Computed values

the reaction Al(CH3CH(CH2)CH3)2(Me-amd)* → Al(CH3CH(CH2)CH3)(Me-amd)* + CH3CH(CH2)CH3* on Al/Cu-terminated θ-CuAl2(101) (Me-amd: N,N'-dimethylacetamidinate) was studied in harmonic transition-state theory on rev-vdW-DF2 (remark: this method missed its lab check on barriers), where its log10 of the forward rate constant in s⁻¹ (200 °C) equals 8.6, its log10 of the forward rate constant in s⁻¹ (300 °C) equals 9.3, its log10 of the forward rate constant in s⁻¹ (400 °C) equals 9.8, its log10 of the backward rate constant in s⁻¹ (300 °C, per site at unit coverages) equals 5.2 and its log10 of the reaction probability per collision from the gas (300 °C) equals 0.0.
Within harmonic transition-state theory on optB88-vdW//rev-vdW-DF2, the reaction Si3H8* → SiH3SiH2SiH2* + H* on Si-terminated TaSi2(10-12) precovered with 15.7 F per nm² (1.53 nm² cell) (remark: the same calculation in rev-vdW-DF2 missed its lab check on clean surfaces' barriers; the surface itself rearranges; the layer rearranges into a lower form than its reference; an adsorbed state may be short-lived; it may split as it lands; the layer has a lower arrangement that the search missed; counts from the reactant's rearranged layer; the search may have missed a lower arrangement of the layer; may include a further rebuilding of the surface) is found to have a log10 of the forward rate constant in s⁻¹ (200 °C) of 4.1, a log10 of the forward rate constant in s⁻¹ (300 °C) of 5.6 and a log10 of the forward rate constant in s⁻¹ (400 °C) of 6.6.